Calculated properties

Si2CN4 in Aea2, Fe on Si's site by r2SCAN → minimum Fe–N interatomic distance in charge state 0 1.84 Å, distance of the Fe atom from the lattice site, charge 0 0.14 Å, minimum Fe–N interatomic distance in charge state -1 1.89 Å, distance of the Fe atom from the lattice site, charge -1 0.16 Å, minimum Fe–N interatomic distance in charge state -2 1.94 Å, distance of the Fe atom from the lattice site, charge -2 0.25 Å